DFT results

Pt2Al3 in No. 164 (under uniaxial strain of -1% in the [11-20] direction) was studied in DFT-PBEsol, where its mean atomic volume equals 15.8 Å3/atom.

Within DFT-HSE06, MgAl2O4 spinel in No. 227 (biaxial ε∥ = -1.5%, (110) plane) is found to have a computed minimum vertical band gap of 7.314 eV, an elastic strain energy of 5.913 meV per atom and an average in-plane stress (tensile positive) of -6.475 GPa.